We ran r2SCAN+rVV10 on the reaction 1/2 O2(g) → O(surface) on H-terminated Si0.5Ge0.5(100)-(2×1) (one H per dimer atom) after adsorption of 13.1 O atoms/nm² (1.23 nm² cell) (remark: this method missed its lab check on metals; a rebuilt layer, which a real surface needn't reach; one random arrangement of the alloy) and found that its mean reaction energy between zero coverage and this coverage is -3.87 eV and its mean ΔE_rxn from 6.5 nm⁻² up to this coverage is -3.89 eV.
When the reaction O(g) → O(surface) on O/Cu(110) with 2.8 O atoms nm⁻² adsorbed on the originally clean surface (0.72 nm² cell) is calculated with RPBE//r2SCAN+rVV10 (remark: r2SCAN+rVV10 missed its lab check; a rebuilt layer, which a real surface needn't reach), the mean reaction energy between zero coverage and this coverage is -4.31 eV.
When the reaction H(g) → H(surface) on initially clean Si(100)-p(2×2) with buckled dimers after adsorption of 3.4 H atoms per nm² (1.18 nm² cell) is calculated with rev-vdW-DF2//r2SCAN+rVV10 (remark: r2SCAN+rVV10 missed its lab check on metals), the mean reaction energy between zero coverage and this coverage is -3.36 eV.
We ran r2SCAN+rVV10 on the reaction OH(surface) + 1/2 Cl2(g) → Cl(surface) + 1/2 O2(g) + 1/2 H2(g) on OH-covered m-HfO2(001) with 7.6 nm⁻² bridge-bonded OH, after one-for-one Cl-for-OH exchange of 5.7 OH nm⁻² (1.05 nm² cell) (remark: not checked against measurements) and found that its mean reaction energy between zero coverage and this coverage is 1.60 eV.
When the reaction HF(g) → HF(surface, split or whole) on initially clean β-Si3N4(10-10) surface after adsorption of 4.5 HF molecules per nm² (1.32 nm² cell) is calculated with r2SCAN+rVV10 (remark: not checked against measurements; a rebuilt layer, which a real surface needn't reach), the mean reaction energy between zero coverage and this coverage is -4.70 eV and the mean ΔE_rxn from 3.0 nm⁻² up to this coverage is -4.41 eV.
We ran rev-vdW-DF2//r2SCAN+rVV10 on the reaction NH3(g) → N(surface) + 3/2 H2(g) on N/Al(110) with 8.9 N atoms nm⁻² adsorbed on the originally clean surface (0.90 nm² cell) (remark: r2SCAN+rVV10 missed its lab check; a rebuilt layer, which a real surface needn't reach) and found that its mean reaction energy between zero coverage and this coverage is -1.09 eV.